Computed values

compound	system	theory	remark	quadrupole coupling C_Q of ¹⁷O [MHz]
amorphous InGaZnO$_4$	O atom (bonded to 1 In and 2 Ga; 3.95 Å from the defect) at interstitial H (charge +1; as a hydroxyl; nearest metals Ga at 2.5 Å, In at 2.6 Å, In at 2.7 Å, In at 2.9 Å and Ga at 2.9 Å)	LAK on r²SCAN geometries	such values missed their lab check; a learned potential made the glass; includes a lasting rearrangement of the glass	4.17